Calculated properties

1. PbZrO3(001)/SnF3(100) heterostructure: r2SCAN+rVV10 with HSE06 band edges valence offset (film less substrate) 0.136 eV, conduction offset (film less substrate) -0.301 eV
2. YGe3(010) on a cubic CdS(110) substrate: r2SCAN+rVV10 shortest distance across 2.62 Å, interface dipole -2.07 eV
3. LiNbO2(0001) on a MoSe2(0001) substrate: r2SCAN+rVV10 work of separation 0.609 J/m², shortest distance across 2.79 Å, interface dipole -2.68 eV
4. TiO2(101) (anatase type)–Ta(110) interface: r2SCAN+rVV10 with HSE06 band edges electron barrier 0.00278 eV
5. AlB2-type YSi2(11-20) on an YPO4(100) substrate: r2SCAN+rVV10 (remark: this method failed a lab check: work of separation) work of separation 0.539 J/m²
6. Mg3TeO6 (space group R-3): HSE06 hybrid DFT calculated band gap 5.10 eV
7. NiSi(111)/Bi2O2Se(101): r2SCAN+rVV10 with HSE06 band edges (remark: this method failed a lab check: a barrier's change between two metals on one substrate) electron barrier -0.367 eV, hole barrier 1.32 eV
8. Ag(111)/CuCl(110): r2SCAN+rVV10 with HSE06 band edges (remark: this method failed a lab check: a barrier's change between two metals on one substrate) electron barrier 1.48 eV, hole barrier 0.881 eV
9. VSi2/InGaP2(001) interface: r2SCAN with HSE06 band edges (remark: this method failed a lab check: a barrier's change between two contacts on one III–V crystal; this method failed a lab check: a barrier's change between two nitrides or other such compounds on Si or Ge) electron barrier 0.704 eV, hole barrier 1.03 eV
10. Pm-3m TaIr3(110) on R-3c LaAlO3(10-14): r2SCAN+rVV10 with HSE06 band edges (remark: this method failed a lab check: a barrier's change between two metals on one substrate) electron barrier 1.58 eV, hole barrier 3.67 eV
11. AgCd2GaS4(110) on a ZnO(10-10) substrate: r2SCAN+rVV10 work of separation 0.878 J/m², shortest distance across 2.26 Å, interface dipole 0.201 eV
12. Ga0.9375In0.0625As/Al0.0625Ga0.9375As0.75Sb0.25 heterojunction, strained to GaAs (001): HSE06 with spin–orbit coupling electron barrier from the first layer into the second 0.158 eV, hole barrier from the first layer into the second -0.323 eV, calculated first layer's gap 1.19 eV, calculated second layer's gap 1.03 eV
13. Cs2PtC2(11-20)/ZnO(10-10) heterostructure, lattice match 2: r2SCAN+rVV10 with HSE06 band edges valence offset (film less substrate) 2.24 eV, conduction offset (film less substrate) 1.23 eV
14. CoTa2Si2 (space group C2/m): r2SCAN meta-GGA volume 13.9 Å³/atom
15. cubic GaN: HSE06 hybrid DFT calculated least direct gap 3.05 eV, calculated band gap with spin-orbit coupling 3.04 eV; vs measured: band gap = 3.28 eV (zincblende, 0 K), band gap = 3.3 eV (cubic)
16. Te4O9(0001)/Ga4GeO8(20-1) heterostructure: r2SCAN+rVV10 with HSE06 band edges valence offset (film less substrate) 2.92 eV, conduction offset (film less substrate) 2.29 eV